Computed values

When WS2:Nb (N_Nb = 10^18.4 cm⁻³, T_growth = 900 °C, anion share = 0) is calculated with VASP (PBEsol with hybrid band edges) (remark: an upper limit), the log10 of the compensating charge per cm³ is 12.